First-principles data

When a two-dimensional crystal of MoReS$_{3}$Se (Pm) (2L) is calculated with r2SCAN+rVV10 (remark: doubtful), the WF is 4.32 eV.
When ordered Hf$_{2}$Zr$_{0.5}$Ti$_{0.5}$N$_{2}$ (Pm) is calculated with PW91 (remark: doubtful: it includes the strain energy of another functional's geometry), the formation enthalpy is -1.47 eV atom⁻¹.
We ran DFT (PBEsol) on the (1 1 1) face of CaF2-type CoSi$_{2}$ (9.2 Å thick) and found that its density of states within about 0.2 eV of the Fermi energy is 0.699 states/eV per atom.
We ran PBE+D3(BJ) on arsenic on the sulfur site (site 1 of 3) in NbS$_{3}$TeW (P3m1) (1 of 12 replaced) and found that its energy of substitution is 1.93 eV.
We ran mBJ on a neutral missing silicon atom in stishovite (O$_{2}$Si) (P4$_{2}$/mnm) (24 atoms per supercell) and found that its total magnetization of the cell is 4 Bohr magnetons and its maximum spin magnetic moment on a single atom is 0.611 Bohr magnetons.
When a two-dimensional crystal of Sb$_{2}$Se$_{3}$ (Pnma) (2L) is calculated with HSE06@PBE, the calculated E$_{g}$ is 1.19 eV. Measurements on bulk Sb2Se3 (orthorhombic, Pnma) find a band gap of 1.2 eV (0 K, approximate).
When a (001) film of HfTa2Si6 (about 13 Å thick ({0001} on the underlying hexagonal axes), with V for the outermost Si) is calculated with DFT (PBE), the magnetic moment per atom is 0.19 μB/atom.
We ran DFT (PBEsol) on the (0 1 0) face of ordered In$_{0.75}$Al$_{0.25}$P$_{0.5}$As$_{0.5}$ (Cm) (8.3 Å thick) and found that its specific surface energy is 0.64 J/m².
We ran DFT (LDA) on niobium on the hafnium site in HfLi$_{2}$O$_{3}$ (C2/m) (25% Nb substitution) (remark: doubtful: the moment doesn't fit the electron count, so bands are partly filled on this k-mesh) and found that its total magnetization of the cell is 0.828 Bohr magnetons and its maximum spin magnetic moment on a single atom is 0.495 Bohr magnetons.
We ran DFT (PBEsol) on a neutral missing silicon atom in ordered RuGe$_{0.75}$Si$_{0.25}$ (R3) (32 atoms per supercell) and found that its mean outward relaxation of the nearest neighbours around the defect is 0.031 Å and its maximum atomic displacement in the host lattice is 0.121 Å.
When a two-dimensional crystal of S$_{2}$Se$_{3}$Sn$_{3}$Te is calculated with DFT (PBEsol), the directionally averaged hole effective mass (harmonic mean) is 0.307 m_e.
When a neutral S interstitial in rock-salt MgS (Fm-3m) (32-atom cell, Mg-rich) is calculated with DFT (PBE) (remark: doubtful: it includes the strain energy of another functional's geometry), the formation energy E$_{f}$ is 6.19 eV.
We ran DFT (r2SCAN) on the (0 1 0) face of FeB-type SiTi (7.3 Å thick) and found that its specific surface energy is 2.01 J/m².
When gallium on the germanium site in Ge$_{2}$Pd$_{2}$Sr (I4/mmm) (1 of 10 replaced) is calculated with PET-MAD-S 1.6 (machine-learned potential), the energy of substitution is -0.09 eV.
We ran PET-MAD-S 1.6 (machine-learned potential) on the (11$\bar{2}$0) face of CuTi (P$\bar{6}$m2) (5.4 Å thick) and found that its specific surface energy is 1.73 J/m².
When the (0001) face of Pt$_{2}$Si$_{3}$ (P6$_{3}$/mmc) (12.1 Å thick) is calculated with DFT (LDA), the WF is 4.55 eV.
When the (1 0 0) face of chalcostibite CuS$_{2}$Sb (9.2 Å thick) is calculated with DFT (PBE), the mean NN distance is 2.356 Å, the film thickness t from the outermost nuclear positions is 7.825 Å and the closest atom–atom distance is 2.218 Å.
When Si5CGe4 (Imm2) is calculated with MACE-MPA-0 (machine-learned potential), the lowest optical phonon frequency at Γ (imaginary shown as negative) is 73.38 cm-1.
We ran DFT (PBE) on the (1 1 0) face of B3 AlAs (10.1 Å thick) and found that its calculated lowest direct band-gap energy E$_{dir}$ is 1.319 eV. Experiment gives bulk AlAs (cubic, F-43m) a smallest direct gap of 2.95 eV.
We ran r2SCAN+rVV10 on HfTiSSe3 (P3m1) and found that its density of states within about 0.4 eV of the Fermi energy is 0.141 states/eV per atom.
We ran DFT (r2SCAN) on the (1 1 0) face of HgLi$_{3}$ (Fm$\bar{3}$m) (6.9 Å thick) and found that its density of states within about 0.2 eV of the Fermi energy is 0.510 states/eV per atom.
We ran DFT (PBE) on the (11$\bar{2}$0) face of ordered InP$_{0.5}$Sb$_{0.5}$ (R3m) (6.5 Å thick) and found that its EA is 4.40 eV.
We ran HSE03 on AsCs$_{4}$I$_{2}$Mg$_{2}$Sb (P1) and found that its calculated E$_{g}$ is 1.77 eV.
When a neutral In vacancy in In2GaAlSb4 (Pmm2) (32-atom cell) is calculated with DFT (PBE) (remark: doubtful: the moment doesn't fit the electron count, so bands are partly filled on this k-mesh), the total magnetization of the cell is 0.533 Bohr magnetons and the maximum spin magnetic moment on a single atom is 0.038 Bohr magnetons.